Computed values

When Ti2PdCu3 (C2/c) is calculated with r2SCAN, the quadrupole coupling size (Pd) is 87.5 MHz and the highest NQR line (Pd) is 26.2 MHz.
We ran r2SCAN on ordered Mg2.5Zn0.5N2 (Pmmn) and found that its electrons per atom (filled shells, Zn 3d) is 10, its band centre from the valence band top (filled shells, Zn 3d) is -5.75 eV, its electrons per atom (filled shells, N 2p) is 5.0 and its band centre from the valence band top (filled shells, N 2p) is -2.12 eV.
We ran HSE06 on KRhTe2 (P-3m1) and found that its calculated least direct gap is 1.55 eV, its calculated band gap with spin-orbit coupling is 0.60 eV and its calculated least direct gap with spin-orbit coupling is 1.36 eV.
When RbMoCl6 (C2/c) is calculated with r2SCAN+U+rVV10, the net magnetic moment is 0.1 μB/atom.
When Ac2CdOsO8 (P-1) is calculated with r2SCAN, the electrons per atom (filled shells, Cd 4d) is 9.8, the band centre from the valence band top (filled shells, Cd 4d) is -6.95 eV, the electrons per atom (filled shells, Ac 6d) is 1.1, the band centre from the valence band top (filled shells, Ac 6d) is -2.58 eV, the electrons per atom (filled shells, Ac 5f) is 0.4 and the band centre from the valence band top (filled shells, Ac 5f) is -2.01 eV.
When ordered Cs0.375Rb0.5Na0.125Br (R-3m) is calculated with r2SCAN+rVV10, the mean electron effective mass is 0.40 m_e.
We ran r2SCAN+rVV10 on C5H6N4O5 (P21/c) and found that its formation energy is -0.2 eV/atom.
When Cu2O3 (copper(III) oxide) (R-3c) is calculated with r2SCAN, the field gradient Vzz (Cu) is -0.40 ×10²¹ V/m², the field gradient's asymmetry (Cu) is 0.00, the quadrupole coupling size (Cu) is 2.13 MHz, the highest NQR line (Cu) is 1.06 MHz, the field gradient Vzz (O) is -8.07 ×10²¹ V/m² and the field gradient's asymmetry (O) is 0.54.